Calculated properties

r2SCAN+SOC gives tetragonal PtAl4Si (P4/mmm) an energy of formation of -0.51 eV per atom.
rev-vdW-DF2 predicts that monoclinic MgGe2I6 (C2/m) has an energy of formation of -0.89 eV per atom.
PET-MAD-S 1.6 (machine-learned potential) gives PtP (R-3m) (-1.5% biaxial strain in the (0001) plane) an energy relative to the unstrained cell of 4.725 meV/atom and a mean in-plane stress, positive in tension of -2.787 GPa.
B1WC predicts that trigonal RuAgF6 (P-31c) (at p = 10 GPa) has a net moment of 0.38 μB per atom.
SevenNet-l3i5 (machine-learned potential) gives hexagonal Ga4SiC4 (P63mc) (at the lattice parameters of Al4SiC4) an elastic constant C44 of 72.96 GPa, a Poisson's ratio (Hill average) of 0.305, a longitudinal speed of sound in a polycrystal of 7.289 km/s, a transverse speed of sound in a polycrystal of 3.860 km/s and an elastic Debye temperature of 569.9 K.
rVV10 predicts that monoclinic C10H16N4O4 (P21/c) has a lowest optical phonon at the zone centre (negative if imaginary) of 22.89 cm⁻¹.
r2SCAN+D3(BJ) predicts that trigonal TiPt2S2Se4 (P-3m1) (-1% (0001) biaxial strain) has a volume of 20.8 Å³ per atom.
r2SCAN+D3(BJ) gives C4H10N2O4 (P212121) (-1.5% biaxial strain in the (001) plane, other dimensions held) a hole mass (harmonic mean over directions) of 3.740 m_e.
r2SCAN+D3(BJ) gives trigonal Hf2V2SSe7 (P3m1) a density of states within about 0.4 eV of the Fermi level of 0.233 states/eV per atom, a spin polarisation near the Fermi level of 43.36 % and a largest spin moment on one atom of 1.282 μB.
GGA-PBEsol predicts that tetragonal Cs2PbF2I4 (I4/mmm) has a calculated smallest direct gap of 0.205 eV.
HSE06+D3(BJ) predicts that downeyite (selenium dioxide) has a calculated band gap of 5.02 eV.
GGA-PBEsol predicts that cubic ZrOsCoGa (F-43m) has a bulk modulus of 211 GPa.
WC gives Al (R-3m) a density of states within about 0.2 eV of the Fermi level of 0.404 states/eV per atom and a mean Fermi velocity of 12.60 10⁵ m/s.
WC gives orthorhombic Pt5Al (Cmmm) (remark: doubtful: the average over energy may be far from the value at the Fermi level itself, and can even change the other way) a density of states within about 0.2 eV of the Fermi level of 0.822 states/eV per atom.
r²SCAN gives L12 CrPd3 (Pm-3m) (-0.8% (001) biaxial strain) a density of 10.49 g/cm³, a mean distance to the nearest neighbour of 2.732 Å, a shortest distance from Cr to its first shell of neighbours of 2.732 Å, a longest distance from Cr to its first shell of neighbours of 2.758 Å and a strain normal to the (001) plane of 1.107 %.
GGA-PBEsol gives tetragonal KF5 (I41/amd) a hole mass (harmonic mean over directions) of 0.760 m_e.